Calculated properties

Calculations on an N vacancy with added 2 H near the interface of Si3N4 on the polar faces of GaN (1.5 Å into the amorphous Si3N4 from interface 1, the Ga face, (0001), of GaN against Si3N4) with HSE (remark: one site in one model; this method missed its lab check) yield a defect transition level (+1/-1) above E_V of GaN of 2.78 eV.

Calculations on a missing nitrogen atom with 2 added hydrogen atoms near the interface of SiO₂ with the polar faces of GaN (Ga-face GaN(0001)/SiO₂, interface no. 1, 1.3 Å on the GaN side) with HSE (remark: one site in one model; the defect moves or rebonds away from this site; includes a wider rearrangement of the stack; its depth differs with its charge; this method missed its lab check) yield a defect transition level (+1/-1) above E_V of GaN of 3.21 eV.

With r²SCAN, we obtain for a complex of one oxygen vacancy and 2 hydrogen atoms near the interface of HfO₂ on GaN(0001) (HfO₂/GaN interface #1 (Ga-polar, (0001)), 0.8 Å on the amorphous HfO₂ side) (remark: one site in one model; the passivant doesn't stay bonded at the defect; includes a wider rearrangement of the stack; the same calculation in HSE06 missed its lab check) a defect transition level (+4/+2) above E_V of GaN of 0.44 eV.

With TASK, we obtain for an N vacancy with added 2 H near the interface of pseudomorphic Al0.25Ga0.75N on GaN(0001) (1.0 Å into the Al0.25Ga0.75N from interface 1, the Ga face, (0001), of GaN against Al0.25Ga0.75N) (remark: one site in one model; one charge is only metastable; the same calculation in HSE06 missed its lab check) a defect transition level (+2/+1) above E_V of GaN of -0.98 eV and a defect transition level (+1/0) above E_V of GaN of 3.12 eV.

With HISS, we obtain for an N dangling bond (backed by three Ga) with Se in place of the N near the interface of Al2SiO5 on GaN(0001) (1.2 Å into the GaN from interface 2, the N face, (000-1), of GaN against Al2SiO5) (remark: one site in one model; a metastable level in HSE06; includes a wider rearrangement of the stack; the carrier is trapped on other atoms nearby; the same calculation in HSE06 missed its lab check) a defect transition level (+1/0) above E_V of GaN of 1.35 eV.

Calculations on F-on-N substitution close to the Al₂O₃/GaN(0001) heterointerface (Ga-face GaN(0001)/Al₂O₃, interface no. 1, 4.7 Å on the GaN side) with HSE (remark: one site in one model; this method missed its lab check) yield a defect transition level (+2/0) above E_V of GaN of 2.59 eV.